Computed values

crystal & case & method & remark & WF of the uncoated surface [eV] \\
\hline
pristine (111) facet of Ir & ordered monolayer of the amine C8H19N (R-NH2 → RNH2*, R = octyl), areal density 3.93 nm⁻², 1-molecule supercell & r2SCAN+rVV10 on rev-vdW-DF2 geometries & not checked against measurements & 5.63 \\
bare Al(111) & ordered monolayer of the phosphonic acid C2H7O3P (R-PO(OH)2 → RPO3H* + ½ H2, R = ethyl), 4.84 molecules per nm², 1 per cell & rev-vdW-DF2 & not checked against measurements & 4.29 \\